Within r²SCAN, Zr6In2N (Fm-3m) (on the lattice of Ti6In2N) is found to have an electronic density of states near the Fermi level (within about 0.2 eV) of 0.868 states/eV per atom.